Simulation summary

## Ga4AlN3P2 in C2, No. 5, zinc atom occupying a gallium lattice site (Zn_Ga) (4-fold site), substituted fraction x = 1/12
DFT (r2SCAN) results
total spin magnetic moment of the cell: 1 Bohr magnetons
max. atomic spin moment m_s: 0.242 Bohr magnetons

## wurtz-stannite Ag2CdSnS4, zinc atom occupying a silver lattice site (Zn_Ag), substituted fraction x = 1/8
vdW-DF2 results
remark: doubtful: it includes the strain energy of another functional's geometry
energy of substitution: -0.71 eV

## Zr4GaGeC2 in P-6m2, No. 187, neutral germanium vacancy (V_Ge), 32 atoms/cell
DFT (r2SCAN) results
average outward movement of the atoms coordinating the defect site: -0.022 Å
max. displacement of host atoms: 0.129 Å

## CrPd3Cu3 in P63/m, (0001) surface, 4.4 Å film
DFT (r2SCAN) results
remark: not the ground state
specific surface energy: 1.46 J m⁻²

## TiSnSe4 in P2/c, No. 13, 2D slab, number of layers: 2
HSE06+D3 results
calculated VBM–CBM gap: 0.93 eV

## Rh3Cu(11-20) slab in P-6m2, No. 187, slab thickness = 5.3 Å
hybrid DFT (HSE06) results
remark: doubtful: it includes the strain energy of another functional's geometry
specific surface energy: 2.28 J m⁻²

## WPd5Cu4 in P4/mmm, No. 123, neutral tungsten vacancy (V_W), supercell size: 40 atoms, reference: pure elements
r2SCAN+SOC results
remark: doubtful: it includes the strain energy of another functional's geometry
E_f: 1.67 eV

## SnSb2Te4 in R-3m, No. 166, chromium atom occupying an antimony lattice site (Cr_Sb), substituted fraction x = 1/8
OFR2 results
remark: doubtful: it includes the strain energy of another functional's geometry
energy of substitution: -0.06 eV

## Ni2Cu3In5 in Cm, No. 8
MACE-MPA-0 (machine-learned potential) results
mean atomic volume: 17.3 Å³/atom

## NaCaP(110) slab in F-43m, No. 216, slab thickness = 9.5 Å
r2SCAN+D3(BJ) results
IP: 3.93 eV

## Co2Ag3Al3 in Cm, No. 8
PBEsol+DMFT results
maximum dynamically screened moment of a d shell in the paramagnetic state: 0.802 Bohr magnetons
maximum instantaneous local moment of a d shell: 1.556 Bohr magnetons
effective mass enhancement: 1.977

## InAl4P5 in I-4, (100) surface, 4.4 Å film
hybrid DFT (HSE06) results
conduction band minimum below the vacuum level: 4.60 eV

## In4Ga2P3Sb3 in P1, No. 1, germanium atom occupying an indium lattice site (Ge_In) (site 2 of 2), substituted fraction x = 1/8
r2SCAN+rVV10+SOC results
remark: doubtful: it includes the strain energy of another functional's geometry
energy of substitution: 1.25 eV

## LaZrCu(001) slab in Cmcm, No. 63, slab thickness = 7.4 Å
SOGGA results
density of electronic states g(E) within roughly 0.2 eV on either side of the Fermi level: 1.465 states/eV per atom

## RhCu in P4/nmm, neutral Cu vacancy, 32-atom cell
DFT (r2SCAN) results
average outward movement of the atoms coordinating the defect site: -0.025 Å
max. displacement of host atoms: 0.063 Å

## Cd3Zn2SeTe2S2 in Pm
DFT-PBEsol results
average distance d_avg from Te to the 4 nearest atoms: 2.690 Å
average distance d_avg from S to the 4 nearest atoms: 2.479 Å

## InGaPSb in Pmm2, neutral Sb-on-Ga antisite (next to 2 P and 2 Sb), 32-atom cell, from the pure elements
r2SCAN+SOC results
remark: doubtful: it includes the strain energy of another functional's geometry
E_f: 1.62 eV

## ferroelectric LiNbO3, bismuth atom occupying a lithium lattice site (Bi_Li), substituted fraction x = 1/8
r2SCAN+rVV10 results
energy of substitution: 5.92 eV

## Nb2WCN2(11-20) slab in P-6m2, No. 187, slab thickness = 8.8 Å
hybrid DFT (HSE06) results
calculated VBM–CBM gap: 0.00 eV

## ordered Hf0.875Ti0.125C in C2/m, No. 12
DFT-PBEsol results
density of electronic states g(E) within roughly 0.4 eV on either side of the Fermi level: 0.151 states/eV per atom

## L-Mg2NF(110) slab, slab thickness = 5.9 Å
hybrid DFT (HSE06) results
calculated VBM–CBM gap: 1.87 eV

## Hf2Co2Au in P4/mbm, (100) surface, 3.5 Å film
HSE03 results
total magnetic moment per atom: 0.22 Bohr magnetons per atom

## SrS2(010) slab in C2/c, No. 15, slab thickness = 4.5 Å
hybrid DFT (HSE06) results
average nearest-neighbour interatomic distance: 2.348 Å
slab thickness between the outermost nuclei: 3.445 Å
shortest interatomic distance d_min: 2.099 Å

## Sr3ScIn12 in P4/mmm, No. 123, neutral scandium antisite on the strontium site (Sc_Sr) (site 2 of 2), 32 atoms/cell
DFT (r2SCAN) results
average outward movement of the atoms coordinating the defect site: -0.112 Å
max. displacement of host atoms: 0.238 Å

## Rh2CoAl4 in P4/mmm, No. 123
WC results
density of electronic states g(E) within roughly 0.4 eV on either side of the Fermi level: 0.467 states/eV per atom

## CsCl-type ScCo(110) slab, slab thickness = 8.7 Å
DFT (r2SCAN) results
max. atomic spin moment m_s: 1.409 Bohr magnetons

## Pb4SnS5 in C2/m, No. 12
hybrid DFT (HSE06) results
mean atomic volume: 26.2 Å³/atom

## BaNi2Si, slab cut parallel to the (100) plane, approx. thickness 10 Å, Sr instead of the outermost Ba
optB88-vdW results
density of electronic states g(E) within roughly 0.2 eV on either side of the Fermi level: 0.551 states/eV per atom

## FeN4(110) slab in P-1, No. 2, slab thickness = 5.3 Å
MVS results
work function φ: 4.87 eV

## ScGaAlN3 in Cmc21, No. 36, magnesium atom occupying a scandium lattice site (Mg_Sc), substituted fraction x = 1/4
r2SCANh results
calculated maximum gap around the Fermi energy: 2.854 eV
calculated energy gap between occupied and unoccupied states: 0.788 eV
total spin magnetic moment of the cell: 1 Bohr magnetons
max. atomic spin moment m_s: 0.589 Bohr magnetons

## GaAl3P2Sb2 in Cm, No. 8, selenium atom occupying a phosphorus lattice site (Se_P) (next to 2 Al and 2 Ga), substituted fraction x = 1/12
r2SCAN+SOC results
remark: doubtful
energy of substitution: 0.36 eV

## Ag3Au5Sn8 in C2/m, No. 12
rMS-RPBEl results
density of electronic states g(E) within roughly 0.4 eV on either side of the Fermi level: 0.344 states/eV per atom